Simulation summary

cleavage of the Si–H bond in Si(SiH3)2(OH)-H (Si cluster model) by aqueous OH⁻, associative attack at 1 molar etchant, with 3 more water molecules included explicitly by LC-ωPBE-D3(BJ)/SMD//B3LYP-D4 (remark: this method missed its lab check; the change with temperature is unreliable) → common logarithm of the transition-state theory (TST) rate per bond per second in 1 molar etchant at 80 °C 4.2
aqueous-phase Si–Si bond scission in the SiH2(SiH3)-SiH3 cluster model of Si through acid hydrolysis by H3O⁺, with 3 extra water molecules treated explicitly, 1 mol L⁻¹ etchant, direct pathway involving no adduct by ωB97M-V/C-PCM//B3LYP-D4 (remark: this method missed its lab check; the change with temperature is unreliable; probably too high, as the hydronium must stay beside the bond) → common logarithm of the transition-state theory (TST) rate per bond per second in 1 molar etchant at 80 °C -16.1, common logarithm of the transition-state theory (TST) rate per bond per second in 1 molar etchant at 160 °C -12.5
cleavage by aqueous HF2⁻ of the Si–N bond in the hydrogen-rich nitride or polysilazane cluster model SiH2(NH2)-NHSiH3, associative attack at 1 molar etchant, with 3 more water molecules included explicitly by ωB97M-V/C-PCM//B3LYP-D4 (remark: this method missed its lab check; the change with temperature is unreliable; probably overstates the barrier, as another protonated group would leave first; ωB97M-V's Si-N barriers are far below those from measured etch rates) → common logarithm of the transition-state theory (TST) rate per bond per second in 1 molar etchant at 80 °C 3.8
Si–O bond cleavage in Si(OH)2F-OSi(OH)3 (a cluster model of SiO2) by OH⁻ in aqueous solution, no further explicit waters, etchant at 1 mol/L, associative path by ωB97M-V/C-PCM//B3LYP-D4 (remark: this method missed its lab check; the change with temperature is unreliable; with so few waters the separated reactants lie too high, so the etchant seems too reactive) → common logarithm of the transition-state theory (TST) rate per bond per second in 1 molar etchant at 80 °C 7.2
the aqueous oxidation of the Ge-H bond of GeH3-H by HO2⁻, 3 further explicit waters, etchant at 1 mol/L, one-step oxidation by DLPNO-CCSD(T)/CBS//B3LYP-D4 plus ωB97M-V/SMD solvation (remark: this method missed its lab check; the change with temperature is unreliable; ωB97M-V's barriers for Ge and SiGe are far above those from measured etch rates) → common logarithm of the transition-state theory (TST) rate per bond per second in 1 molar etchant at 80 °C -5.5
aqueous cleavage of the Si-Si bond of Si(OSiH3)3-SiH3 (a cluster model of silicon under its native oxide) by water, associative reaction in pure water with 3 more waters included explicitly by r2SCAN-D4/SMD//B3LYP-D4 (remark: this method missed its lab check; the change with temperature is unreliable) → log₁₀(k_TST/s⁻¹) per bond (pure H₂O, 80 °C) -5.3, log₁₀(k_TST/s⁻¹) per bond (pure H₂O, 160 °C) -3.6
the aqueous cleavage of the B-O bond of B(OH)2-OB(OH)2 (a cluster model of B2O3) by H3PO4, 3 further explicit waters, etchant at 1 mol/L, associative path by PBE0-D3(BJ)/SMD//B3LYP-D4 (remark: this method missed its lab check; the change with temperature is unreliable) → common logarithm of the transition-state theory (TST) rate per bond per second in 1 molar etchant at 80 °C 4.4, common logarithm of the transition-state theory (TST) rate per bond per second in 1 molar etchant at 160 °C 4.0
Si–N bond cleavage in Si(NH2)3-N(CH3)2 (a cluster model of SiCN) by OH⁻ in aqueous solution, associative attack at 1 molar etchant, with 3 more water molecules included explicitly by LC-ωPBE-D3(BJ)/SMD//B3LYP-D4 (remark: this method missed its lab check; the change with temperature is unreliable; ωB97M-V's Si-N barriers are far below those from measured etch rates) → common logarithm of the transition-state theory (TST) rate per bond per second in 1 molar etchant at 80 °C 0.6
cleavage of the Si–H bond in the SiGeSn cluster model Si(SiH3)(SnH3)(OH)–H by HF in aqueous solution, associative attack at 1 molar etchant, with 3 more water molecules included explicitly by r2SCAN-D4/SMD//B3LYP-D4 (remark: this method missed its lab check; the change with temperature is unreliable) → common logarithm of the transition-state theory (TST) rate per bond per second in 1 molar etchant at 80 °C 3.6
Si–O hydrolysis (cluster: Si(OH)3-OSi(OH)3, model for: SiO2, reagent and solvent: water), 1 further explicit water, in pure water, associative path by LC-ωPBE-D3(BJ)/SMD//B3LYP-D4 (remark: this method missed its lab check; the change with temperature is unreliable) → log₁₀(k_TST/s⁻¹) per bond (pure H₂O, 80 °C) -4.7, log₁₀(k_TST/s⁻¹) per bond (pure H₂O, 160 °C) -3.3
silicon nitride wet-etch step in which aqueous HF with acetic acid breaks the Si-N bond of the model cluster Si(NH2)3-NHSiH3, reactants plus 3 explicit H2O, preformed etchant complex conc. 1 M, associative mechanism by PBE0-D3(BJ)/SMD//B3LYP-D4 (remark: this method missed its lab check; the change with temperature is unreliable; probably overstates the barrier, as another protonated group would leave first; ωB97M-V's Si-N barriers are far below those from measured etch rates) → log10 of the pseudo-first-order Eyring rate constant per bond in s⁻¹ at 80 °C and 1 mol/L preassociated etchant 8.3
aqueous cleavage of the Sn-O bond of Sn(OH)3-OZn(OH)(H2O)2 (a cluster model of an oxide of In, Ga, Zn or Sn, such as IGZO or ITO) by water, hydrolyzed in pure water, 3 more waters included explicitly by LC-ωPBE-D3(BJ)/SMD//B3LYP-D4 (remark: this method missed its lab check; the change with temperature is unreliable; the metal has fewer neighbors than in many solids, so may react far more easily than its film; the metal may hold too few waters; ωB97M-V's barriers on metals are below measured ones; forms with a further bridge, which can be much lower, were left out) → log₁₀(k_TST/s⁻¹) per bond (pure H₂O, 80 °C) 5.6, log₁₀(k_TST/s⁻¹) per bond (pure H₂O, 160 °C) 6.8
Si-Si bond cleavage in Si(SiH3)2F-SiH3 (a cluster model of silicon) by F⁻ in aqueous solution, associative attack at 1 molar etchant, with 3 more water molecules included explicitly by r2SCAN-D4/SMD//B3LYP-D4 (remark: this method missed its lab check; the change with temperature is unreliable) → common logarithm of the transition-state theory (TST) rate per bond per second in 1 molar etchant at 80 °C 0.7
aqueous oxidation of the Ge-Ge bond of GeH(GeH3)(SiH3)-GeH3 (a cluster model of SiGe) by peracetic acid, one-step oxidation, [etchant] = 1 M, 3 extra explicit H2O by ωB97M-V/C-PCM//B3LYP-D4 (remark: this method missed its lab check; the change with temperature is unreliable; B3LYP-D4 and ωB97M-V disagree, so the saddle may be misplaced; probably too high, as this functional overestimates saddles with a long O-O bond; ωB97M-V's barriers for Ge and SiGe are far above those from measured etch rates) → common logarithm of the transition-state theory (TST) rate per bond per second in 1 molar etchant at 80 °C -13.2
rupture of the Si–N linkage of SiF3-NHSiH3, a molecular model of silicon nitride, by F⁻ together with NH4⁺ in aqueous medium, reactants plus 3 explicit H2O, preformed etchant complex conc. 1 M, associative mechanism by LC-ωPBE-D3(BJ)/SMD//B3LYP-D4 (remark: this method missed its lab check; the change with temperature is unreliable; ωB97M-V's Si-N barriers are far below those from measured etch rates) → log10 of the pseudo-first-order Eyring rate constant per bond in s⁻¹ at 80 °C and 1 mol/L preassociated etchant 6.9
the aqueous cleavage of the Si-N bond of Si(NH2)2F-NHSiH3 (a cluster model of silicon nitride) by HF2⁻, 3 further explicit waters, etchant at 1 mol/L, associative path by r2SCAN-D4/SMD//B3LYP-D4 (remark: this method missed its lab check; the change with temperature is unreliable; probably overstates the barrier, as another protonated group would leave first; another path, with a much lower barrier, may be taken instead; ωB97M-V's Si-N barriers are far below those from measured etch rates) → common logarithm of the transition-state theory (TST) rate per bond per second in 1 molar etchant at 80 °C 4.9
SiF-NH + H3PO4 reaction (aq, Si–N cleavage, corner site of the Si4(NH)6 cage model of silicon nitride, other corners bearing H), associative attack at 1 molar etchant, with 3 more water molecules included explicitly by r2SCAN-D4/SMD//B3LYP-D4 (remark: this method missed its lab check; the change with temperature is unreliable; ωB97M-V's Si-N barriers are far below those from measured etch rates) → common logarithm of the transition-state theory (TST) rate per bond per second in 1 molar etchant at 80 °C 8.0, common logarithm of the transition-state theory (TST) rate per bond per second in 1 molar etchant at 160 °C 7.1
aqueous cleavage of the Si-O bond of Si(OH)2-O in the ring Si(OH)2O(SiH2O) (a cluster model of strained SiO2) by F⁻, associative attack at 1 molar etchant, with 3 more water molecules included explicitly by PBE0-D3(BJ)/SMD//B3LYP-D4 (remark: this method missed its lab check; the change with temperature is unreliable) → common logarithm of the transition-state theory (TST) rate per bond per second in 1 molar etchant at 80 °C 7.4
Si–Ge bond cleavage in SiH2(OH)-Ge(SiH3)3 (a cluster model of SiGe) by OH⁻ in aqueous solution, with 3 extra water molecules treated explicitly, 1 mol L⁻¹ etchant, direct pathway involving no adduct by PBE0-D3(BJ)/SMD//B3LYP-D4 (remark: this method missed its lab check; the change with temperature is unreliable; ωB97M-V's barriers for Ge and SiGe are far above those from measured etch rates) → common logarithm of the transition-state theory (TST) rate per bond per second in 1 molar etchant at 80 °C 3.2
the aqueous cleavage of the Ge-O bond of Ge(OH)3-OSi(OH)3 (a cluster model of SiGe's oxide) by OH⁻, 3 further explicit waters, etchant at 1 mol/L, associative path by r2SCAN-D4/SMD//B3LYP-D4 (remark: this method missed its lab check; the change with temperature is unreliable) → common logarithm of the transition-state theory (TST) rate per bond per second in 1 molar etchant at 80 °C 8.7
germanium–hydrogen bond cleavage by H3PO4 in aqueous media for germanium modeled as a GeH(GeH3)2–H cluster, with 3 extra water molecules treated explicitly, 1 mol L⁻¹ etchant, direct pathway involving no adduct by LC-ωPBE-D3(BJ)/SMD//B3LYP-D4 (remark: this method missed its lab check; the change with temperature is unreliable; ωB97M-V's barriers for Ge and SiGe are far above those from measured etch rates) → common logarithm of the transition-state theory (TST) rate per bond per second in 1 molar etchant at 80 °C -11.0, common logarithm of the transition-state theory (TST) rate per bond per second in 1 molar etchant at 160 °C -8.4
HF-assisted hydrolysis of the Si–H bond of the silicon cluster model SiH(SiH3)2-H in aqueous solution, associative attack at 1 molar etchant, with 3 more water molecules included explicitly by PBE0-D3(BJ)/SMD//B3LYP-D4 (remark: this method missed its lab check; the change with temperature is unreliable) → common logarithm of the transition-state theory (TST) rate per bond per second in 1 molar etchant at 80 °C -7.6
wet chemical oxidation of the Si-Si bond of Si(OH)2F-SiH3 (Si cluster model) with aqueous H2O2, stepwise oxidative pathway, 1 M etchant, 3 added explicit waters by PBE0-D3(BJ)/SMD//B3LYP-D4 (remark: this method missed its lab check; the change with temperature is unreliable) → common logarithm of the transition-state theory (TST) rate per bond per second in 1 molar etchant at 80 °C 1.4
Si–C bond-breaking reaction of Si(OH)3-C(SiH3)3 (a cluster modeling SiC or SiCO) with HF2⁻ in water, associative attack at 1 molar etchant, with 3 more water molecules included explicitly by PBE0-D3(BJ)/SMD//B3LYP-D4 (remark: this method missed its lab check; the change with temperature is unreliable) → common logarithm of the transition-state theory (TST) rate per bond per second in 1 molar etchant at 80 °C -0.8
the aqueous cleavage of the Si-O bond of Si(OH)3-OSiH3 (a cluster model of SiO2) by water, 1 further explicit water, in pure water, associative path by DLPNO-CCSD(T)/CBS//B3LYP-D4 plus ωB97M-V/SMD solvation (remark: this method missed its lab check; the change with temperature is unreliable) → log₁₀(k_TST/s⁻¹) per bond (pure H₂O, 80 °C) -6.6, log₁₀(k_TST/s⁻¹) per bond (pure H₂O, 160 °C) -4.7
H2PO4⁻-assisted hydrolysis of the Si–N bond in Si(NHSiH3)2(NH2)-NH2 (a silicon nitride cluster model) in aqueous solution, associative attack at 1 molar etchant, with 3 more water molecules included explicitly by LC-ωPBE-D3(BJ)/SMD//B3LYP-D4 (remark: this method missed its lab check; the change with temperature is unreliable; ωB97M-V's Si-N barriers are far below those from measured etch rates) → common logarithm of the transition-state theory (TST) rate per bond per second in 1 molar etchant at 80 °C 4.4, common logarithm of the transition-state theory (TST) rate per bond per second in 1 molar etchant at 160 °C 5.9
aqueous cleavage of the Si-O bond of Si(CH3)-O at a corner of the cage Si4O6, whose other corners bear H (a cluster model of a low-k organosilicate) by water, in neat water with 3 additional explicit waters, direct route without adduct formation by PBE0-D3(BJ)/SMD//B3LYP-D4 (remark: this method missed its lab check; the change with temperature is unreliable) → log₁₀(k_TST/s⁻¹) per bond (pure H₂O, 80 °C) -0.4, log₁₀(k_TST/s⁻¹) per bond (pure H₂O, 160 °C) 0.3
aqueous SiH(SiH3)2-H + H2O reaction (Si-H cleavage, Si cluster model), no further explicit waters, etchant at 1 mol/L, direct path with no adduct by r2SCAN-D4/SMD//B3LYP-D4 (remark: this method missed its lab check; the change with temperature is unreliable) → log₁₀(k_TST/s⁻¹) per bond (pure H₂O, 80 °C) -12.7, log₁₀(k_TST/s⁻¹) per bond (pure H₂O, 160 °C) -8.8
aqueous cleavage of the Hf-O bond of Hf(OH)3-OAl(OH)2(H2O) (a cluster model of doped or mixed HfO2) by water, hydrolyzed in pure water, 3 more waters included explicitly by r2SCAN-D4/SMD//B3LYP-D4 (remark: this method missed its lab check; the change with temperature is unreliable; the metal has fewer neighbors than in many solids, so may react far more easily than its film; the metal may hold too few waters; ωB97M-V's barriers on metals are below measured ones; forms with a further bridge, which can be much lower, were left out) → log₁₀(k_TST/s⁻¹) per bond (pure H₂O, 80 °C) 4.6, log₁₀(k_TST/s⁻¹) per bond (pure H₂O, 160 °C) 5.9
Si–O bond cleavage in Si(OSiH3)2(OH)-OSiH3 (SiO2 cluster model) by HO2⁻ in aqueous solution with the anion's O–O bond left intact, associative attack at 1 molar etchant, with 3 more water molecules included explicitly by LC-ωPBE-D3(BJ)/SMD//B3LYP-D4 (remark: this method missed its lab check; the change with temperature is unreliable) → common logarithm of the transition-state theory (TST) rate per bond per second in 1 molar etchant at 80 °C 2.1
aqueous cleavage of the Zn-O bond of Zn(OH)(H2O)2-OGa(OH)2(H2O) (a cluster model of an oxide of In, Ga, Zn or Sn, such as IGZO or ITO) by H2O2 (keeping its O-O bond), with 3 extra explicit water molecules and 1 M etchant, route where the new group first attaches to the metal by ωB97M-V/C-PCM//B3LYP-D4 (remark: this method missed its lab check; the change with temperature is unreliable; the metal has fewer neighbors than in many solids, so may react far more easily than its film; the metal may hold too few waters; ωB97M-V's barriers on metals are below measured ones; forms with a further bridge, which can be much lower, were left out) → common logarithm of the transition-state theory (TST) rate per bond per second in 1 molar etchant at 80 °C 8.8
splitting of the silicon–hydrogen bond of SiH(SiH3)2–H (a cluster mimicking silicon) by the F⁻ anion in water, associative attack at 1 molar etchant, with 4 more water molecules included explicitly by LC-ωPBE-D3(BJ)/SMD//B3LYP-D4 (remark: this method missed its lab check; the change with temperature is unreliable) → common logarithm of the transition-state theory (TST) rate per bond per second in 1 molar etchant at 80 °C -5.7